First-principles data

According to ωB97M-V//ωB97X-D3(BJ), the metathesis reaction MoOF4 + AlCl3 → MoOClF3 + AlCl2F in the gas phase (remark: not checked against measurements) has a ΔHr(T = 298 K) of -1.8 kJ mol⁻¹, a reaction free energy ΔG at 100 °C and 1 bar of -9.3 kJ mol⁻¹, a reaction free energy ΔG at 200 °C and 1 bar of -11.3 kJ mol⁻¹, a reaction free energy ΔG at 300 °C and 1 bar of -13.3 kJ mol⁻¹ and a reaction free energy ΔG at 400 °C and 1 bar of -15.3 kJ mol⁻¹.
At the r2SCAN with semicore states level, the 102 O atoms in a-In–Ga–Zn–O with cation ratio In:Ga:Zn = 4:1:1 (defect-free, quenched sample 2) (remark: such values missed their lab check; a learned potential made the glass) shows an average magnitude of the ¹⁷O quadrupole coupling constant C_Q over all O atoms of 3.37 MHz, a ⟨abs(C_Q)⟩ of ¹⁷O over the 42 sites with 3 metal–O bonds each of 4.75 MHz and a ⟨abs(C_Q)⟩ of ¹⁷O over the 60 sites with 4 metal–O bonds each of 2.41 MHz.
At the PBEsol ΔSCF on r2SCAN+rVV10 geometries level, a Co atom (in C7H5CoO2; bonded to 7 C) of reacted CoCp(CO)2 (inserted into a surface Si-Si bond) on Si(100)-(2×1), with one F on each dimer atom (coverage 0.85 per nm²) (remark: not checked against measurements; other products may be lower; less sure for a transition metal in a compound) shows a core-level Co 2p3/2 binding-energy shift (relative to Co bonded to 7 C in gaseous CoCp(CO)2) of -0.63 eV.
According to binary-encounter-Bethe (BEB) theory on Hartree-Fock orbitals with an ωB97M-V threshold, gaseous InF3(NCMe) (name: (acetonitrile)trifluoroindium) (remark: not checked against measurements; its ionization threshold is unsure) has a 15 eV total electron ionisation (EI) cross-section of 0.199 Å², a 20 eV total electron ionisation (EI) cross-section of 1.85 Å², a 30 eV total electron ionisation (EI) cross-section of 5.38 Å², a 50 eV total electron ionisation (EI) cross-section of 9.44 Å², a 70 eV total electron ionisation (EI) cross-section of 11.1 Å² and a 100 eV total electron ionisation (EI) cross-section of 11.7 Å².
At the r2SCAN+rVV10 level, a slab model of the tetragonal Hf0.5Zr0.5O2 (001) surface (P42/nmc, free-standing, 6 cation layers) (indexed on a 3.6 × 3.6 × 5.2 Å cell, Hf and Zr in alternate planes, 1×2 cell, bare) (remark: not checked against measurements; it may have no barrier to the lower form; only metastable) shows a specific surface energy (mean of both faces) of 1.70 J m⁻², a relative energy ΔE referenced to monoclinic P21/c bulk of 548.4 meV per cation, a ΔE above the lowest-energy configuration found for the same film of 15 meV per cation and an abs. face-to-face vacuum-level offset of 0.00 eV.
At the one-shot HSE06 on r2SCAN+rVV10 orbitals and geometries level, a slab model of the tetragonal ZrO2 (112) surface (P42/nmc, free-standing, 8 cation layers) (indexed on a 3.6 × 3.6 × 5.2 Å cell, with 2 × (O replaced by 2 F) on each face per 37 Å² cell) (remark: not checked against measurements; the k-mesh can miss a band edge) shows an ionisation energy (mean of both faces) of 10.25 eV, an electron affinity averaged over both surfaces of 4.21 eV and a calculated energy band gap (counting any surface states) of 6.03 eV.
At the HSE06 ΔSCF on r2SCAN geometries level, Hf(Si) in beta-Si3N4 (charge 0, atom: N with 2 Si at 1.71 Å and 1 Hf at 2.00 Å, 2.0 Å from the defect) (remark: such values missed their lab check) shows a N 1s binding energy shift with respect to the corresponding site in the pristine bulk of -0.55 eV and a N 1s XPS chemical shift vs. the mean of all nitrogen sites in the defect-free crystal of -0.45 eV.
According to DFT-r2SCAN, a suspended (100)-oriented film, 1.16 nm in thickness, of Ir (space group Fm-3m) (6 atomic layers, 300 K, current along [011]) (remark: not checked against measurements) has a width-normalised Sharvin conductance GSh/W of 25.3 G₀/nm, a ballistic Landauer conductance per cross-sectional area G/A of 1.70 ×10¹⁵ S/m², a Sharvin conductance per unit area relative to the bulk value of 0.846 and a σ/σ_bulk (same constant τ) of 0.688.
At the DFT-HSE06 level, interstitial O near the interface of amorphous HfO2 on amorphous In3GaZn2O8 (0.4 Å into the amorphous In3GaZn2O8 from interface 1, bonded to 1 Hf + 1 O + 2 Zn at charge 0, bonded to 2 In + 2 Zn at charge -2) (remark: one site in one model; a metastable level; not converged with the cell's size; this method missed its lab check) shows a thermodynamic transition level ε(-1/-2) relative to the valence band maximum of amorphous In3GaZn2O8 of 1.01 eV, a CTL (-1/-2) depth below the a-In3GaZn2O8 CBM of 1.26 eV, a thermodynamic transition level ε(-1/-2) relative to the valence band maximum of amorphous HfO2 of 1.41 eV and a CTL (-1/-2) depth below the a-HfO2 CBM of 4.15 eV.
According to r2SCAN ΔSCF, Sn(Al) in AlN (charge +1, atom: Al with 4 N at 1.87 to 1.91 Å, 3.1 Å from the defect) (remark: such values missed their lab check, which had only other elements) has a ΔEB(Al 2p) relative to the perfect crystal of 0.51 eV, an Al 2p initial-state CLS vs. defect-free bulk of 0.52 eV and a final-state contribution to the Al 2p core-level shift relative to the perfect crystal of -0.01 eV.
At the r2SCAN with HSE06 band edges + a polaron self-interaction correction level, B(Hf) in m-HfO2 (remark: such peaks were too low in GaN; this method missed its lab check on levels) shows a vertical emission energy for radiative electron capture by the 0 state of 3.28 eV.
At the rev-vdW-DF2 on r2SCAN+rVV10 geometries level, the reaction B-N + NH3 → B-NH2 + H-N of one molecule with one B-N bond in amorphous SiBCN with 8% H (modelled as Si28B24N54C8H10) (at one 1.46 Å bond picked for a low transition state, with the attacked B bonded to 1 N and 2 C, and the leaving N to 1 B and 2 Si at angles of 98° and 130° to the bond) (remark: the same calculation in r2SCAN+rVV10 missed its lab check on reaction energies; the glass is a bond-switching model; this glass's gap and easiest reactions may be those of defects; the attacked bond doesn't fully break) shows a reaction energy relative to the gas-phase molecule and the pristine glass (negative = exothermic) of -0.59 eV.
According to r2SCAN+rVV10//rev-vdW-DF2, PH adsorbed on Ni-terminated δ-Ni2Si(100) (axes b < a < c) (remark: the same calculation in rev-vdW-DF2 missed its lab check) has a formation energy relative to PH3(g) and H2(g) of -1.37 eV.
At the transition-state theory with Eckart tunneling on PW6B95-D3(BJ)//ωB97X-D3(BJ) level, the protolytic elimination of HF from WOF4 + CH3OH to form WO(CH3O)F3 in the gas phase (remark: the same calculation in ωB97M-V missed its lab check on rates) shows a log10 of the high-pressure-limit rate constant (cm³ molecule⁻¹ s⁻¹) at 100 °C of -14.7, a log10 of the high-pressure-limit rate constant (cm³ molecule⁻¹ s⁻¹) at 200 °C of -14.5, a log10 of the high-pressure-limit rate constant (cm³ molecule⁻¹ s⁻¹) at 300 °C of -14.4 and a log10 of the high-pressure-limit rate constant (cm³ molecule⁻¹ s⁻¹) at 400 °C of -14.3.
At the r2SCAN+rVV10 level, B-for-Sn substitution in a freestanding 1T-phase SnS2 monolayer (remark: such values missed their lab check) shows a (+1/−1) level relative to the valence band maximum of 1.27 eV, a (+1/−1) level's depth below the conduction band minimum of 0.68 eV and an absolute (+1/-1) transition level (vacuum level = 0) of -5.84 eV.
According to PW6B95-D3(BJ)//ωB97X-D3(BJ), the formation of Sc(SiH2Br)Br2 from ScBr3 and SiH2 via gas-phase insertion (remark: the same calculation in ωB97M-V missed its lab check on transition metals' reaction enthalpies; the bond is only partly broken in the product) has a ΔHr(T = 298 K) of -178.4 kJ mol⁻¹.
According to ωB97M-V//ωB97X-D3(BJ), gaseous SiHCl2 (name: dichlorosilyl radical) has a Si 3p contribution to the orbital from which the electron is removed in vertical ionisation of 45 %, a Cl 3p contribution to the orbital from which the electron is removed in vertical ionisation of 26 %, a Si 3s contribution to the orbital from which the electron is removed in vertical ionisation of 18 %, a H 1s contribution to the orbital from which the electron is removed in vertical ionisation of 7 %, a proportion of the orbital vacated on vertical ionisation lying outside the occupied shells of the free atoms of 4 % and an RMS radius of the vertically ionized orbital of 1.8 Å.
At the LAK on r2SCAN geometries level, a Ga atom (neighbours O at 1.83, 1.86 and 1.95 Å; H at 1.57 Å; nearest metal In at 3.02 Å; 1.57 Å from the defect) at interstitial H (charge -1; as H on metal; nearest metals Ga at 1.6 Å, Zn at 2.4 Å, In at 2.7 Å, In at 3.3 Å and In at 3.3 Å) in a-In–Ga–Zn–O with cation ratio In:Ga:Zn = 2:1:1 (remark: such values missed their lab check; a learned potential made the glass; usually not the lowest form at this charge) shows a gallium-71 quadrupolar coupling C_Q of -27.6 MHz and an asymmetry parameter of the nuclear quadrupole interaction of 0.75.
According to DD-PBE0, an interstitial H2 molecule in a-InGaZnO of composition In:Ga:Zn = 2:1:2 (mean over sites beside voids) (remark: a learned potential made the glass; not checked against measurements) has a lowest single-hop Ea (H2 → metal–H + OH, q = 0) of 0.42 eV and a minimum energy barrier for one H2 hop to another site at charge 0 of 0.73 eV.
At the LC-ωPBE-D3(BJ)/SMD//B3LYP-D4 level, the aqueous cleavage of the Si-O bond of Si(OSiH3)3-OH (a cluster model of SiO2) by H2SO4 (3 further explicit waters, etchant at 1 mol/L, its parts already together, associative path) (remark: this method missed its lab check) shows a Δ‡G at 25 °C (greatest increase from the reactants or any preceding local minimum) of 74.4 kJ mol⁻¹ and a log10 of the pseudo-first-order Eyring rate constant per bond in s⁻¹ at 25 °C and 1 mol/L preassociated etchant of -0.2.
According to optB88-vdW//rev-vdW-DF2, the surface reaction CH3CCHC(CH)O_ads → CH3CCHC(C)O_ads + H_ads on single-crystal Mo(321) (remark: not checked against measurements) has a reaction energy with each species adsorbed separately of -0.68 eV.
At the TASK on r2SCAN geometries level, R3m InGaZnO4 with 25% of the Ga atoms replaced by Zr (3.1×10²¹ cm⁻³) (crystal with Ga and Zn in separate layers, periodic array of neutral dopants, at the undoped r2SCAN lattice, no spin-orbit coupling) (remark: not checked against measurements) shows a calculated host bandgap before doping of 2.669 eV.
At the DFT-r2SCAN level, a nearest-neighbor Zn(Al)–H(i) pair in sapphire (Al2O3) (charge 0, C1 symmetry, local vibrational mode: the 2nd highest of 3, a bend or wag of H across its bond to O) shows a harmonic frequency shift on replacing the defect's hydrogen with deuterium of -351.8 1/cm and a harmonic H/D frequency ratio with the defect's H replaced by D of 1.376.
At the r2SCAN-D4//ωB97X-D3(BJ) level, the gas-phase dissociation BF3(py) → BF2(py) + F (py: pyridine) (remark: not checked against measurements) shows a D_0 of 5.64 eV.
At the LC-ωPBE-D3(BJ)/SMD//B3LYP-D4 level, the Si-N bond-breaking reaction in wet etching of silicon nitride by aqueous F⁻ (cluster model Si(NH2)3-NHSiF3) (3 further explicit waters, etchant at 1 mol/L, associative path) (remark: this method missed its lab check) shows a G(reactant complex) − G(separated reactants) at 25 °C of 28.1 kJ mol⁻¹, a Gibbs free energy of the first transition state (Si-F bond formation) relative to the separated reactants at 25 °C of 59.8 kJ mol⁻¹, a ΔG(INT) vs. separated reactants (adduct, 25 °C) of 44.3 kJ mol⁻¹, a free energy of the second transition state (Si–N bond breaking) relative to the isolated reactants at 25 °C of 91.5 kJ mol⁻¹ and a Gibbs free energy of the product complex relative to the separated reactants at 25 °C of 29.5 kJ mol⁻¹.
According to scalar-relativistic ωB97M-V, a two-atom system of uncharged O and Hf in free space (lowest electronic state found, spin-unrestricted) (remark: unlike r2SCAN's) has a net number of unpaired spins at a separation of 0.4 Å of 0.00, a net number of unpaired spins at a separation of 0.6 Å of 2, a net number of unpaired spins at a separation of 0.7 Å of 2, a net number of unpaired spins at a separation of 0.8 Å of 2 and a net number of unpaired spins at a separation of 1 Å of 0.00.
At the DFT-r2SCAN level, the boron-containing Σ = 5 (001) twist boundary in face-centred cubic Rh (interstitial, 1.38 solute atoms per nm²) (remark: the solute changed the boundary's structure) shows a nearest-neighbor B-Rh distance (shortest) of 2.16 Å, a Bader charge on the boron solute of 0.08 e and an extra boundary-normal displacement of the grains compared with the clean boundary (positive = expansion) of 0.05 Å.
At the transition-state theory on optB88-vdW//r2SCAN+rVV10 level, the reaction O-H* + HfCp(NMe2)3 → O-Hf(C5H5)(NMe2)2* + HNMe2 (HfCp(NMe2)3 = (cyclopentadienyl)tris(dimethylamido)hafnium) at a full inhibitor layer of bis(dimethylamino)dimethylsilane (bound by SiMe2(NMe2)2 + H* → SiC4H12N* + C2H7N; 2.1 per nm²) on amorphous SiO2 with 4.1 OH per nm² (1.45 nm² cell, gas at 10 Pa) (remark: not checked against measurements; an unconfirmed saddle; one patch of a glass that a learned potential made; the slab has a lower form; with estimated vibrations) shows an activation energy for reaction out of the adsorbed state from the Arrhenius equation at 250 °C of 0.77 eV, a log10 of the first-order rate constant for reaction of the adsorbed species, in s⁻¹, at 250 °C of 2.4 and a base-10 logarithm of the reactive sticking coefficient, 250 °C of -7.0.
According to transition-state theory on r2SCAN+rVV10, one H2 molecule in organosilica glass (SiCOH) with Si:CH3 = 3:1 (model composition Si30C10O55H30) (at one cell's bottleneck, centred 2.11 Å from the nearest atom of the undisturbed glass, closest contact H to H 2.25 Å) (remark: not checked against measurements; the glass is a bond-switching model; the top is approximate, as no saddle converged; uncertain by an order of magnitude or more; a real film may be far more permeable) has a log10 of that cell's dilute-gas permeability in mol/(m s Pa) at 25 °C of -16.0, a log10 of that cell's dilute-gas permeability in mol/(m s Pa) at 200 °C of -14.6 and a log10 of that cell's dilute-gas permeability in mol/(m s Pa) at 400 °C of -13.8.
At the r2SCAN+rVV10//rev-vdW-DF2 level, the reaction 2 Co(CH2CHCH2)(CO)3(g) + 1/2 Si2Cl6(g) + 5/2 H2(g) → Co2Si(s) + 3/2 CH3CHCH2(g) + 3/4 C2H4(g) + 6 CO(g) + 3 HCl(g) (remark: this method missed its lab check, putting depositions too far uphill) shows a reaction energy (electronic) of 5.51 eV, a ΔG at 200 °C with each gas at 1 bar of 0.81 eV, a ΔG at 300 °C with each gas at 1 bar of -0.12 eV and a ΔG at 400 °C with each gas at 1 bar of -1.04 eV.
At the a collision-limit estimate on r2SCAN-D4//PBE0-D3(BJ) level, the gas-phase reaction Ag(allyl) → Ag + allyl (remark: not checked against measurements) shows an upper-limit estimate of log10(k∞ / s⁻¹) at T = 200 °C of 2.8, an upper-limit estimate of log10(k∞ / s⁻¹) at T = 300 °C of 5.0 and an upper-limit estimate of log10(k∞ / s⁻¹) at T = 400 °C of 6.6.
At the ωB97X-D3(BJ) level, the transition state of the gas-phase protolysis Ni(CH2CHCH2)Cp + HCOOH → Ni(HCOO)Cp + CH3CHCH2 (singlet path) (remark: spin-contaminated) shows a length of the forming H–C bond of 1.49 Å and a Mayer bond order between the bond-forming H and C atoms of 0.45.